Computed values

r2SCAN gives TaMoVCrC2 in P4mm (remark: without LO-TO splitting) a top optical phonon of 704 cm-1.
r2SCAN predicts that Fe3Co4Ge in P4/mmm (under 2 GPa pressure) (remark: without LO-TO splitting) has a top optical phonon of 309 cm-1.
PBEsol gives RuPd5 in P-62m (uniaxial strain ε = +3% along [11-20]) (remark: without LO-TO splitting) a top optical phonon of 230 cm-1.
PBEsol predicts that CsKO2Cl in Cm (remark: without LO-TO splitting) has a top optical phonon of 1185 cm-1.
r2SCAN gives Li2Ga in Cmcm (-2% uniaxial strain along [010]) (remark: without LO-TO splitting) a top optical phonon of 428 cm-1.
PBEsol gives GaAl3AsP3 in P3m1 (remark: without LO-TO splitting) a top optical phonon of 439 cm-1.
SevenNet-0 (machine-learned potential) gives TiNb2Sn in Ama2 (remark: without LO-TO splitting) a top optical phonon of 180 cm-1.
r2SCAN+rVV10 gives GeAs2S2Te2 in R3m (remark: without LO-TO splitting) a top optical phonon of 274 cm-1.
r2SCAN gives Li2GaBSe4 in I-4 (fixed Li2GaBS4 cell) (remark: without LO-TO splitting) a top optical phonon of 647 cm-1.
PBEsol predicts that Mo5RuCuAl in Pmm2 (remark: without LO-TO splitting) has a top optical phonon of 370 cm-1.
HSEsol predicts that AlCu in P6/mmm (-2.4% uniaxial strain along [1-100]) (remark: doubtful: differences from other cells or methods may come from unequal k-meshes, smearings or other settings; without LO-TO splitting) has a top optical phonon of 358 cm-1.
HSE06 gives MnP-type PdSi in Pnma ((001) biaxial strain, ε = -3%) (remark: without LO-TO splitting) a top optical phonon of 410 cm-1.
PET-OMat-S (machine-learned potential) predicts that SrLaCo2N2 in P-4m2 (fixed SrLaRh2N2 cell) (remark: without LO-TO splitting) has a top optical phonon of 478 cm-1.
HSE12 predicts that Ba3In2O6 in I4/mmm (+4.5% shear strain between [110] and [001]) (remark: without LO-TO splitting) has a top optical phonon of 586 cm-1.
r2SCAN predicts that Hg4CdSe2Te3 in Imm2 ((010) biaxial strain, ε = -1%) (remark: without LO-TO splitting) has a top optical phonon of 173 cm-1.
WC predicts that NaRbTe in F-43m (remark: without LO-TO splitting) has a top optical phonon of 110 cm-1.